Calculated properties

## amorphous indium gallium zinc oxide with an atomic ratio of In:Ga:Zn = 1:3:6, Zn atom (bonded to 4 O; 3.64 Å from the defect) at interstitial H (charge -1; as a hydroxyl; nearest metals Ga at 2.5 Å, Zn at 2.5 Å, In at 3.0 Å, In at 3.0 Å and Ga at 3.0 Å)
r²SCAN results
remark: not checked against measurements; a learned potential made the glass; it may ionize in a larger cell; metals trap two of the electrons, and in HSE06 such forms are almost never as stable as charge +1; without the cell's charged background, about 0.2 eV higher per unit of positive charge; with the core hole its sign may differ
initial-state contribution to the Zn 1s binding energy shift from the average over Zn atoms in the defect-free film: -0.28 eV
initial-state ΔBE(Zn 1s) vs. the same atom without the defect: -0.14 eV

## amorphous ternary oxide containing indium and zinc in a mole ratio of 1 to 5, Zn atom (bonded to 4 O; 2.32 Å from the defect) at an O vacancy (charge +2; the missing O was bonded to 1 In and 2 Zn; nearest metals In at 2.1 Å, Zn at 2.3 Å, Zn at 2.4 Å, Zn at 3.1 Å and Zn at 3.1 Å)
r²SCAN results
remark: not checked against measurements; a learned potential made the glass; without the cell's charged background, about 0.2 eV higher per unit of positive charge; with the core hole its sign may differ
initial-state contribution to the Zn 1s binding energy shift from the average over Zn atoms in the defect-free film: -0.28 eV
initial-state ΔBE(Zn 1s) vs. the same atom without the defect: -0.02 eV

## amorphous indium gallium zinc oxide with an atomic ratio of In:Ga:Zn = 3:1:1, Zn atom (neighbours O at 1.92, 1.98 and 1.99 Å; H at 1.63 Å; nearest metal In at 3.15 Å; 1.63 Å from the defect) at interstitial H (charge -1; as H on metal; nearest metals Zn at 1.6 Å, In at 1.9 Å, In at 2.3 Å, Zn at 3.0 Å and Zn at 3.5 Å)
r²SCAN results
remark: not checked against measurements; a learned potential made the glass; usually not the lowest form at this charge; without the cell's charged background, about 0.2 eV higher per unit of positive charge; with the core hole its sign may differ
initial-state contribution to the Zn 1s binding energy shift from the average over Zn atoms in the defect-free film: 0.44 eV
initial-state ΔBE(Zn 1s) vs. the same atom without the defect: -0.52 eV

## amorphous ternary oxide containing indium and zinc in a mole ratio of 5 to 1, Zn atom (bonded to 5 O; 3.95 Å from the defect) at interstitial H (charge -1; as a hydroxyl; nearest metals Zn at 2.5 Å, Zn at 2.7 Å, In at 2.8 Å, In at 2.8 Å and In at 2.9 Å)
r²SCAN results
remark: not checked against measurements; a learned potential made the glass; it may ionize in a larger cell; metals trap two of the electrons, and in HSE06 such forms are almost never as stable as charge +1; without the cell's charged background, about 0.2 eV higher per unit of positive charge; with the core hole its sign may differ
initial-state contribution to the Zn 1s binding energy shift from the average over Zn atoms in the defect-free film: 0.34 eV
initial-state ΔBE(Zn 1s) vs. the same atom without the defect: 0.23 eV

## amorphous ternary oxide containing indium and zinc in a mole ratio of 1 to 2, Zn atom (bonded to 3 O; to 4 O without the defect; 2.09 Å from the defect) at an O vacancy (charge +2; the missing O was bonded to 4 Zn; nearest metals Zn at 2.0 Å, Zn at 2.1 Å, Zn at 2.3 Å, Zn at 2.5 Å and Zn at 3.5 Å)
r²SCAN results
remark: not checked against measurements; a learned potential made the glass; includes a lasting rearrangement of the glass; without the cell's charged background, about 0.2 eV higher per unit of positive charge; with the core hole its sign may differ
initial-state contribution to the Zn 1s binding energy shift from the average over Zn atoms in the defect-free film: 1.18 eV
initial-state ΔBE(Zn 1s) vs. the same atom without the defect: 1.06 eV

## amorphous ternary oxide containing gallium and zinc in a mole ratio of 1 to 5, Zn atom (with a share of the trapped electrons; neighbours O at 2.02, 2.02 and 2.07 Å; nearest metal Ga at 2.44 Å; 1.59 Å from the defect) at an O vacancy (charge 0; the missing O was bonded to 1 Ga and 3 Zn; nearest metals Ga at 1.5 Å, Zn at 1.6 Å, Zn at 2.7 Å, Zn at 2.8 Å and Zn at 3.1 Å)
r²SCAN results
remark: not checked against measurements; a learned potential made the glass; with the core hole its sign may differ
initial-state contribution to the Zn 1s binding energy shift from the average over Zn atoms in the defect-free film: 0.28 eV
initial-state ΔBE(Zn 1s) vs. the same atom without the defect: 0.31 eV

## amorphous indium gallium zinc oxide with an atomic ratio of In:Ga:Zn = 1:1:2, Zn atom (bonded to 4 O; 2.74 Å from the defect) at an O vacancy holding two H (charge 0; as two H on metals; the missing O was bonded to 2 In and 2 Zn; nearest metals Zn at 1.8 Å, In at 2.2 Å, In at 2.4 Å, Zn at 2.6 Å and Ga at 3.3 Å)
r²SCAN results
remark: not checked against measurements; a learned potential made the glass; with the core hole its sign may differ
initial-state contribution to the Zn 1s binding energy shift from the average over Zn atoms in the defect-free film: -0.33 eV
initial-state ΔBE(Zn 1s) vs. the same atom without the defect: 0.22 eV

## amorphous indium gallium zinc oxide with an atomic ratio of In:Ga:Zn = 1:2:1, Zn atom (bonded to 3 O and 1 H; to 4 O without the defect; 1.96 Å from the defect) at an O vacancy holding one H (charge -1; as H on metal; the missing O was bonded to 1 In, 1 Ga and 1 Zn; nearest metals Ga at 1.8 Å, Zn at 2.1 Å, In at 2.6 Å, Zn at 3.0 Å and Ga at 3.2 Å)
r²SCAN results
remark: not checked against measurements; a learned potential made the glass; it may ionize in a larger cell; metals trap two of the electrons, and in HSE06 such forms are almost never as stable as charge +1; without the cell's charged background, about 0.2 eV higher per unit of positive charge; with the core hole its sign may differ
initial-state contribution to the Zn 1s binding energy shift from the average over Zn atoms in the defect-free film: 0.70 eV
initial-state ΔBE(Zn 1s) vs. the same atom without the defect: 0.64 eV